Computed values

## WMn2InB4 (Pmmm)
PBEsol+DMFT results
computed band gap: 0.00 eV

## Hf8SiC3 (R-3m)
r²SCAN results
density: 11.58 g/cm³
mean distance to the nearest neighbour: 2.289 Å
lattice constant a: 6.609 Å
lattice constant c: 16.96 Å
mean distance from the Hf site to its first shell of neighbours: 2.276 Å

## Pb5S2SeTe2 (I4mm), +2.4% biaxial strain in the (110) plane
HSEsol results
computed band gap: 0.97 eV

## YInOS2 (P4/nmm)
r²SCAN results
elastic constant C33: 146.9 GPa
elastic constant C44: 21.73 GPa
Poisson's ratio (Hill average): 0.309
longitudinal speed of sound in a polycrystal: 5.231 km/s
transverse speed of sound in a polycrystal: 2.748 km/s
elastic Debye temperature: 341.1 K